Computed values

LaCo2Al in R-3m by rSCAN => magnetic moment per atom 0.8 μ_B/atom
trigonal TiMoS3Te in P3m1, no. 156, at a pressure of 4 GPa by rVV10 => magnetic moment per atom 0.1 μ_B/atom
tetragonal Ti3ReAu2 in P4/mmm, no. 123 by r2SCAN+rVV10 => magnetic moment per atom 0.2 μ_B/atom
orthorhombic CdMnTe2 in Pmm2, no. 25 by LDA (remark: not the ground state) => magnetic moment per atom 1.2 μ_B/atom
ScCo4Zn in F-43m by r²SCAN => magnetic moment per atom 1.0 μ_B/atom
orthorhombic Fe4BiAs in Imma, no. 74 by LDA => magnetic moment per atom 1.7 μ_B/atom
rhombohedral Zr2FeAl3 in R-3m, no. 166 by MVS => magnetic moment per atom 0.3 μ_B/atom
monoclinic ZrVS4 in P2/m, no. 10 by HSE06+D3(BJ) => magnetic moment per atom 0.2 μ_B/atom
tetragonal Sr2MnO2F2 in I4/mmm, no. 139, fixed Sr2CuO2F2 cell by GGA-PBEsol => magnetic moment per atom 0.5 μ_B/atom
wolframite-type NiMoO4, uniaxial strain ε = +1.2% along [100] by GGA-PBEsol (remark: not the ground state) => magnetic moment per atom 0.3 μ_B/atom
trigonal CoPdNi4 in P3m1, no. 156, uniaxial strain ε = -1.2% along [11-20] by r²SCAN => magnetic moment per atom 0.9 μ_B/atom
orthorhombic Mn5Hg2S6Se in Imm2, no. 44 by HSE06 (remark: not the ground state) => magnetic moment per atom 1.8 μ_B/atom
cubic Cs2KCuF6 in Fm-3m, no. 225, under biaxial strain of -2.4% in the (111) plane, other dimensions fixed by PBEsol+D3(BJ) => magnetic moment per atom 0.2 μ_B/atom
trigonal RuCoPbO6 in P312, no. 149, at a pressure of 4 GPa by HSEsol => magnetic moment per atom 0.3 μ_B/atom
Ba2FeO3 in Immm by GGA-PBEsol => magnetic moment per atom 0.4 μ_B/atom
tetragonal CrAl3 in I4/mmm, no. 139 by LDA => magnetic moment per atom 0.0 μ_B/atom
TiFeNiAl in F-43m by WC => magnetic moment per atom 0.1 μ_B/atom
rhombohedral Mo2TiTe6 in R-3, no. 148, fixed Hf2TiTe6 cell by rVV10 => magnetic moment per atom 0.4 μ_B/atom
hexagonal VPtGa in P-62m, no. 189 by LAK => magnetic moment per atom 0.6 μ_B/atom
tetragonal Sc4HfTiIn6 in I4/mmm, no. 139, under biaxial strain of +2.25% in the (001) plane, other dimensions fixed by GGA-PBEsol (remark: doubtful: two programs disagree under PBEsol) => magnetic moment per atom 0.1 μ_B/atom
tetragonal CoPt8 in I4/mmm, no. 139, at a pressure of 5 GPa by LDA (VWN) => magnetic moment per atom 0.4 μ_B/atom
Co4In3Ge in Pmmm by r²SCAN => magnetic moment per atom 0.4 μ_B/atom
monoclinic Fe5Ir in C2/m, no. 12 by rVV10 => magnetic moment per atom 2.0 μ_B/atom
rhombohedral Pt2Co3 in R-3m, no. 166 by HSE06 => magnetic moment per atom 1.4 μ_B/atom
tetragonal RuCd2 in P4/mmm, no. 123 by PBEsol+SOC => magnetic moment per atom 0.1 μ_B/atom
trigonal PbMn2O6 in P-31m, no. 162 by PBEsol+U+SOC (remark: not the ground state) => magnetic moment per atom 0.7 μ_B/atom
rhombohedral CoAgCu3 in R3m, no. 160 by r²SCAN => magnetic moment per atom 0.4 μ_B/atom
Sr2FeAuP2 in P-6m2 by GGA-PBEsol (remark: not the ground state) => magnetic moment per atom 0.4 μ_B/atom
L21 MnRh2Sb by PBEsol+SOC => magnetic moment per atom 1.2 μ_B/atom
monoclinic CuScBiCrO6 in Cm, no. 8 by PBEsol+SOC => magnetic moment per atom 0.2 μ_B/atom
trigonal TiPt2Se4Te2 in P-3m1, no. 164, under uniaxial strain of +2% in the [11-20] direction, other dimensions fixed by r2SCAN+D3(BJ) => magnetic moment per atom 0.0 μ_B/atom
FeScF6 in R-3, on the lattice of FeAuF6 by GGA-PBEsol => magnetic moment per atom 0.6 μ_B/atom